Calculated properties

* Pb2ZrTiO6 (space group #160), biaxially strained by +1% in the (0001) plane, cell otherwise fixed: r2SCAN (remark: doubtful) average electron effective mass 1.65 m_e